DFT-r2SCAN predicts that the (101) face of Fe2B (iron hemiboride) in I4/mcm, No. 140 (8.0 Å thick film) has a net moment of 1.59 μB/atom. WC predicts that ThCr2Si2-type Co2SrP2 in I4/mmm, No. 139 has a net moment of 0.13 μB/atom. DFT-PBE gives the B27 iron monoboride(001) surface (7.9 Å thick film) a net moment of 0.91 μB/atom. DFT-PBE predicts that the Mn2LaSi2(101) surface in I4/mmm, No. 139 (11.3 Å thick film) has a net moment of 0.90 μB/atom.